[PBEsol] Co2HfSi [P4/mmm], uniaxial strain ε = +0.5% along [110]: lattice constant a = 2.781 Å, lattice constant c = 6.460 Å, density = 10.79 g/cm³, mean distance to the nearest neighbour = 2.455 Å, shortest distance from Hf to its first shell of neighbours = 2.740 Å, longest distance from Hf to its first shell of neighbours = 2.781 Å
[PBE+U] BaSr2Co3O6 [P6322]: lattice constant a = 6.538 Å, lattice constant c = 11.53 Å
[r2SCAN+rVV10] Pb4S5Sb2Te2 [R-3m], uniaxial strain ε = -0.8% along [1-100]: lattice constant a = 4.163 Å, lattice constant c = 71.48 Å, density = 6.876 g/cm³, mean distance to the nearest neighbour = 2.951 Å, shortest distance from Sb to its first shell of neighbours = 2.927 Å, longest distance from Sb to its first shell of neighbours = 2.970 Å
[PBE+D3(BJ)] TaMoS4 [P-6m2], +2% biaxial strain in the (0001) plane: lattice constant a = 3.290 Å, lattice constant c = 11.95 Å, density = 6.006 g/cm³, mean distance to the nearest neighbour = 2.448 Å, shortest distance from Mo to its first shell of neighbours = 2.432 Å, longest distance from Mo to its first shell of neighbours = 2.432 Å